Within GGA-PBEsol, ceria (CeO2) in Fm-3m is found to have a lowest optical phonon at the zone centre (negative if imaginary) of 279.8 cm⁻¹. Within PBE+D3(BJ), wurtzite ZnTe in P63mc is found to have a lowest optical phonon at the zone centre (negative if imaginary) of 36.61 cm⁻¹.